DFT results

Calculations on hydrolytic Si–N scission by the acid H3O⁺(aq) in a Si(NHSiH3)2(OH)-NHSiH3 cluster representing silicon nitride (1 M etchant, 3 more waters treated explicitly, associative channel) with ωB97M-V/SMD//B3LYP-D4 (remark: this method missed its lab check; ωB97M-V's Si-N barriers are far below those from measured etch rates) yield a ΔG‡ at 25 °C (maximum rise in G from the reactants or any prior minimum) of 47.3 kJ mol⁻¹, a log₁₀(k_TST/s⁻¹) per bond (25 °C, [etchant] = 1 M) of 4.5 and a log_10 of the second-order transition-state theory rate constant per bond in M⁻¹ s⁻¹ (25 °C, dilute limit) of 4.5. With PBE0-D3(BJ)/SMD//B3LYP-D4, we obtain for the aqueous-phase reaction of F⁻/NH4⁺ with the low-k OSG model cluster Si(CH3)(OH)2–OSiH3 that breaks the Si–O bond (1 M pre-complexed etchant, +3 explicit H2O, associative route) (remark: this method missed its lab check) a ΔG‡ at 25 °C (maximum rise in G from the reactants or any prior minimum) of 65.6 kJ mol⁻¹ and a log10(k_Eyring/s⁻¹) per bond at 25 °C with 1 mol/L pre-associated etchant of 1.3. With LC-ωPBE-D3(BJ)/SMD//B3LYP-D4, we obtain for the cleavage of the Ge–Ge bond in GeH2(GeH3)-GeH3 (Ge cluster model) by HCl in aqueous solution (3 more waters included explicitly, 1 mol dm⁻³ etchant with its components already associated, proceeds directly with no adduct) (remark: this method missed its lab check; ωB97M-V's barriers for Ge and SiGe are far above those from measured etch rates) a ΔG‡ at 25 °C (maximum rise in G from the reactants or any prior minimum) of 150.2 kJ mol⁻¹ and a log10(k_Eyring/s⁻¹) per bond at 25 °C with 1 mol/L pre-associated etchant of -13.5. Calculations on the aqueous cleavage of the Ge-O bond of Ge(OH)3-OSiH3 (a cluster model of SiGe's oxide) by acetic acid (1 M etchant, 3 more waters treated explicitly, associative channel) with ωB97M-V/SMD//B3LYP-D4 (remark: this method missed its lab check) yield a ΔG‡ at 25 °C (maximum rise in G from the reactants or any prior minimum) of 53.2 kJ mol⁻¹, a log₁₀(k_TST/s⁻¹) per bond (25 °C, [etchant] = 1 M) of 3.5 and a log_10 of the second-order transition-state theory rate constant per bond in M⁻¹ s⁻¹ (25 °C, dilute limit) of 3.5. With LC-ωPBE-D3(BJ)/SMD//B3LYP-D4, we obtain for the aqueous cleavage of the Si-P bond of SiH2(OH)-PH2 (a cluster model of phosphorus-doped silicon) by water (3 additional explicit water molecules, pure water, associative mechanism) (remark: this method missed its lab check) a ΔG‡ at 25 °C (maximum rise in G from the reactants or any prior minimum) of 96.6 kJ mol⁻¹ and a common logarithm of the transition-state theory (TST) rate per bond per second in pure water at 25 °C of -4.1. Calculations on the attack of OH⁻(aq) that breaks the Hf–O bond of Hf(OH)3-OSi(OH)3 (a cluster representing hafnium silicate) (hydrolysis reaction, 3 additional explicit waters, etchant concentration 1 mol/L) with ωB97M-V/C-PCM//B3LYP-D4 (remark: this method missed its lab check; the metal has fewer neighbors than in many solids, so may react far more easily than its film; the metal may hold too few waters; ωB97M-V's barriers on metals are below measured ones; forms with a further bridge, which can be much lower, were left out) yield a ΔG‡ at 25 °C (maximum rise in G from the reactants or any prior minimum) of 64.1 kJ mol⁻¹ and a log₁₀(k_TST/s⁻¹) per bond (25 °C, [etchant] = 1 M) of 1.6. With r2SCAN-D4/SMD//B3LYP-D4, we obtain for Si–C bond scission by water in the low-k SiOCH cluster model Si(OH)3–CH3 under aqueous conditions (3 further explicit waters, in pure water, a second alternative to the lowest path found, dissociative path) (remark: this method missed its lab check) a ΔG‡ at 25 °C (maximum rise in G from the reactants or any prior minimum) of 181.8 kJ mol⁻¹. Calculations on the aqueous cleavage of the Si-O bond of Si(CH2Cl)(OH)2-OSiH3 (a cluster model of a low-k film or a silane's monolayer) by HF2⁻ (1 M etchant, 3 more waters treated explicitly, associative channel) with ωB97M-V/SMD//B3LYP-D4 (remark: this method missed its lab check) yield a ΔG‡ at 25 °C (maximum rise in G from the reactants or any prior minimum) of 51.9 kJ mol⁻¹, a log₁₀(k_TST/s⁻¹) per bond (25 °C, [etchant] = 1 M) of 3.7 and a log_10 of the second-order transition-state theory rate constant per bond in M⁻¹ s⁻¹ (25 °C, dilute limit) of 3.7.